Computed values

ordered Zr$_{0.5}$Ti$_{1.5}$NbN$_3$ (P4/mmm), C atom occupying a N lattice site (next to 6 Ti), with 8.33% carbon
functional: r²SCAN
density of states N(E) averaged over approximately E$_F$ ± 0.4 eV: 0.431 states/eV per atom

ordered Zr$_{0.5}$Ti$_{0.5}$Sn (Pmn2$_1$), Pb atom occupying a Sn lattice site (10-fold site), 1 out of 16
functional: LDA
density of states N(E) averaged over approximately E$_F$ ± 0.4 eV: 0.562 states/eV per atom

fcc La (Fm-3m), Cd substituting for La, 1 in 27
functional: PBEsol
density of states N(E) averaged over approximately E$_F$ ± 0.4 eV: 1.561 states/eV per atom

HfSn$_2$GeSi$_2$N$_8$ (Pm)
functional: PBEsol
average electron effective mass: 0.30 m_e

beta-Si$_3$N$_4$(0001) surface (P6$_3$/m), film 7.3 angstroms in thickness
functional: vdW-DF-cx
computed E$_{gap}$: 1.81 eV
expt.: bulk Si3N4 (amorphous): band gap = 5.0 eV (298 K)

half-Heusler YNiBi, Se atom occupying a Bi lattice site, 1 out of 8
functional: vdW-DF-cx
computed E$_{LUMO}$ − E$_{HOMO}$: 0.000 eV

chalcopyrite CuAlS$_2$(110) surface (I$\bar{4}$2d), film 3.8 angstroms in thickness
functional: PW91+U
CBM depth below vacuum: 3.41 eV

SrAl4 (I4/mmm)
functional: PBE
remark: doubtful: it includes the strain energy of another functional's geometry
enthalpy of formation: -0.23 eV per atom

BaTiO$_3$ (Pmm2), N atom occupying an O lattice site (site 2 of 3), biaxial ε$_∥$ = +0.8% on (100), doping level 1/24
functional: PBEsol
computed largest gap near E$_F$: 1.005 eV
computed E$_{LUMO}$ − E$_{HOMO}$: 0.279 eV
expt.: BaTiO3 (P4mm): band gap = 3.1 eV (undoped, approximate)

Cd$_3$Se$_2$Te (P3m1), As atom occupying a Te lattice site, 1 out of 4
functional: HSE06
computed largest gap near E$_F$: 0.740 eV
computed E$_{LUMO}$ − E$_{HOMO}$: 0.000 eV

GeSnPCl(11$\bar{2}$0) surface (R3m), film 7.8 angstroms in thickness
functional: PBE
CBM depth below vacuum: 4.15 eV

VWGe$_2$Si$_2$(010) surface (Cmmm), film 16.1 angstroms in thickness
functional: PBE
electron work function: 4.46 eV

Hf2SSe3 (P3m1), Br substituting for S, 1 in 4
functional: PBE+D3(BJ)
lattice constant a: 3.686 Å
unit cell dimension c: 12.16 Å
average nearest-neighbor distance at the 3-coordinate dopant site: 2.787 Å
atomic volume change ΔΩ/Ω$_0$: 0.887 %

MgHfO$_3$ (R3c)
functional: PBE
ε(0): 17.7

ordered K$_{0.5}$Li$_{0.5}$TaO$_3$ (C2)
functional: PBEsol
remark: doubtful
average electron effective mass: 2.12 m_e

zinc blende Si$_{0.5}$Sn$_{0.5}$
functional: LAK
computed min. direct gap: 1.601 eV